Calculated properties

| compound | system | theory | remark | result |
|---|---|---|---|---|
| reaction SiN(CH3)2* → N(CH3)2* + Si* on Ru/Si-terminated CsCl-type RuSi(110) | - | rev-vdW-DF2 | not checked against measurements | ΔE_rxn (species adsorbed separately) 1.07 eV |
| the reaction Ir(CO)* → Ir* + CO* on Ir(111) | - | RPBE//rev-vdW-DF2 | this method puts whole depositions too far uphill | ΔE_rxn (species adsorbed separately) 0.26 eV |
| CCC* → C2* + C* on Si-terminated tetragonal WSi2(112) | - | rev-vdW-DF2 | not checked against measurements; the surface itself rearranges | ΔE_rxn (species adsorbed separately) 0.92 eV |
| reaction Mo(PhEt)2* → Mo(PhEt)* + PhEt* on Mo(110) | PhEt: ethylbenzene | optB88-vdW//rev-vdW-DF2 | this method puts whole depositions too far uphill | ΔE_rxn (species adsorbed separately) -3.21 eV |
| the reaction CH3CHCH* → CH3CCH* + H* on Co/Si-terminated CoSi2(110) | - | RPBE//rev-vdW-DF2 | not checked against measurements | ΔE_rxn (species adsorbed separately) 0.28 eV |
| AlH* → Al* + H* on Al-terminated RuAl(100) | - | rev-vdW-DF2 | this method puts whole depositions too far uphill | ΔE_rxn (species adsorbed separately) 0.35 eV |
| surface-fluorinated monoclinic HfO2(-111) (F coverage: 18.3 atoms/nm²) | etch step *HfF4 + *O + HF(g) + H2O(g) → *HfF4-F + *O-H + H2O(g) (HF splitting its H-F bond over HfF4 and O, with H2O as the proton's relay), initial bond lengths at one Hf site: Hf–O 1.96, 1.98, 2.22 Å, Hf–F 2.01, 2.05, 2.14, 2.34 Å, cell area 1.31 nm² | RPBE//r²SCAN+rVV10 | not checked against measurements; other bonds change too; the surface is metastable, as it has a lower form | ΔE (separated reactants → separated products) 1.41 eV; reaction energy from the separated reactants to the separated products, at the best site found -0.05 eV |
| the reaction NCCN* → CCN* + N* on Rh(211) | - | optB88-vdW//rev-vdW-DF2 | not checked against measurements | ΔE_rxn (species adsorbed separately) -0.80 eV |
| the reaction Al(N(CH3)2)Br2* → Al(N(CH3)2)Br* + Br* on Al-terminated γ-TiAl(110) | - | r²SCAN+rVV10//rev-vdW-DF2 | this method puts whole depositions too far uphill; the slab's lower magnetic state isn't used | ΔE_rxn (species adsorbed separately) 0.14 eV |
| β-Si3N4(0001) with 6.0 OH/nm² and 6.0 NH/nm² | reaction O-H* + Ru(chd)(CO)3 → O-Ru(CO)3(chd·H)* (Ru(chd)(CO)3 = tricarbonyl(1,3-cyclohexadiene)ruthenium), 1.50 nm² of surface per supercell | optB88-vdW//r²SCAN+rVV10 | not checked against measurements; the slab has a lower form | energy of the adsorbed products relative to the separated reactants -0.24 eV |
| decomposition of chemisorbed or physisorbed AlFI to surface-bound AlF and I on Al/Ir-terminated IrAl(110) | - | r²SCAN+rVV10//rev-vdW-DF2 | this method puts whole depositions too far uphill | ΔE_rxn (species adsorbed separately) -0.58 eV |
| surface reaction WCl5* + Zn* ⟶ WCl4* + ZnCl* on the W(110) slab | - | RPBE//rev-vdW-DF2 | this method puts whole depositions too far uphill | ΔE_rxn (species adsorbed separately) -0.31 eV |
| clean Ru(0001) | reaction RuO4 → RuO3* + O* at a full inhibitor layer of (dimethylamino)trimethylsilane (bound by SiMe3(NMe2) → SiC5H14N* + ½ H2; 1.9 per nm²), less one molecule per cell,, 1.57 nm² of surface per supercell | rev-vdW-DF2//r²SCAN+rVV10 | not checked against measurements; its electronic state is in doubt | energy of the adsorbed products relative to the separated reactants -4.96 eV |
| reaction CHCHC* → C2H2* + C* on Si-terminated hexagonal MoSi2(10-11) | - | r²SCAN+rVV10//rev-vdW-DF2 | not checked against measurements | ΔE_rxn (species adsorbed separately) 0.08 eV |
| OH-terminated amorphous SiO2 (4.1 OH nm⁻²) | reaction O-H* + Ru(tmm)(CO)3 → O-Ru(CO)3(tmm·H)* (Ru(tmm)(CO)3 = tricarbonyl(trimethylenemethane)ruthenium) at a full inhibitor layer of tris(dimethylamino)(methyl)silane (bound by SiMe(NMe2)3 + H* → SiC5H15N2* + C2H7N; 1.4 per nm²), 1.45 nm² of surface per supercell | rev-vdW-DF2//r²SCAN+rVV10 | not checked against measurements; one patch of a glass that a learned potential made; the slab has a lower form | energy of the adsorbed products relative to the separated reactants 0.01 eV |
| otherwise bare Si(001)-(2×1) | reaction Si2H5* → SiH2* + SiH3* (decomposition of an adsorbed fragment; the group's SiH3 moves to a surface Si atom that is three or more bonds from its site, and its Si atom bonds to a surface Si atom that is bonded to its site) at neighbouring atoms of two dimers in one row (Si-Si2H5 and Si-H), slab model with a 2.36 nm² lateral cell | rev-vdW-DF2//r²SCAN+rVV10 | not checked against measurements; a bare dimer is flat rather than buckled in some state | energy of the products relative to the reactants -0.62 eV |